Within DFT (PBEsol), the neutral Vac_{Co} defect (next to 5 Co, 3 Ge and 3 Si) in Co₇Ge₂Si₂ in P6̄m2 (33-atom cell) (remark: doubtful) is found to have a net spin moment of the cell of 5.554 μB.
Within TASK, the neutral Mn_{Ge} defect in Ba₃MnGe₂O₈ in P3̄m1 (28-atom cell) is found to have a net spin moment of the cell of 13 μB and a largest spin moment on one atom of 4.630 μB.
A vanadium-on-Re substitution in SrReO₃ in C2/m (1 in 6) was studied in r²SCAN+D3(BJ)-ATM, where its net spin moment of the cell equals 2 μB and its largest spin moment on one atom equals 0.523 μB.
Within r²SCAN+SOC, the Fe_{Pt} defect in 1T-platinum(IV) sulfide (11.1% Fe) (remark: doubtful: the moment doesn't fit the electron count, so bands are partly filled on this k-mesh) is found to have a net spin moment of the cell of 1.476 μB, a largest spin moment on one atom of 1.421 μB and a largest orbital moment on one atom, in size of 0.071 μB.
The Au_{Sn} defect in L12 Pd₃Sn in Pm3̄m (12.5% Au) was studied in DFT (PBEsol) (remark: doubtful), where its net spin moment of the cell equals 0.206 μB and its largest spin moment on one atom equals 0.009 μB.
The neutral Vac_{Cd} defect (site 1 of 2) in MgCd₂Zn₅O₈ in Pm (32-atom cell) was studied in DFT (PBEsol) (remark: doubtful: the moment doesn't fit the electron count, so bands are partly filled on this k-mesh), where its net spin moment of the cell equals 1.34 μB and its largest spin moment on one atom equals 0.309 μB.
The neutral Vac_{Se} defect (next to 2 Cr and 1 Nb) in a sheet of NbCr₂Se₆ (27-atom cell) was studied in DFT (PBEsol) (remark: doubtful), where its net spin moment of the cell equals 14.99 μB.
S substituting for O (site 2 of 2) in BaNi2V2O8 in R-3 (1 in 32) was studied in DFT (r2SCAN), where its net spin moment of the cell equals 0.000 μB and its largest spin moment on one atom equals 1.627 μB.
Hf substituting for W in WO3 in P4/nmm (25% Hf) was studied in mTASK, where its net spin moment of the cell equals 2 μB and its largest spin moment on one atom equals 0.763 μB.
The Ga_{Zr} defect in BaZrO₃ (BZO) in I4/mcm (1 in 6) was studied in hybrid DFT (HSE06) (remark: doubtful), where its net spin moment of the cell equals 1 μB.
Within HLE17, the Zr_{La} defect in LaNi₂O₄ in C2/c (1 in 4) is found to have a net spin moment of the cell of 3.004 μB and a largest spin moment on one atom of 0.433 μB.
The Ir_{Hf} defect in tetragonal strontium hafnate (1 in 8) was studied in rVV10, where its net spin moment of the cell equals 1.002 μB and its largest spin moment on one atom equals 0.617 μB.
Within r²SCAN+rVV10, a neutral H interstitial in MnNiCl6 in P-31m (24-atom cell) is found to have a net spin moment of the cell of 16 μB and a largest spin moment on one atom of 3.660 μB.
Within rVV10, the neutral Mnᵢ defect in MnAt₂ in C2/m (36-atom cell) (remark: doubtful: the moment doesn't fit the electron count, so bands are partly filled on this k-mesh) is found to have a net spin moment of the cell of 4.31 μB and a largest spin moment on one atom of 4.445 μB.
Within r²SCAN+rVV10, the N_{O} defect (site 4 of 4) in SrCaSn₂O₆ in Pmn2₁ (1 in 24) is found to have a net spin moment of the cell of 1 μB and a largest spin moment on one atom of 0.731 μB.
Within DFT (PBEsol), the neutral Vac_{O} defect (site 3 of 3) in Li₂MnTeO₆ in C2 (30-atom cell) is found to have a net spin moment of the cell of 9 μB and a largest spin moment on one atom of 2.466 μB.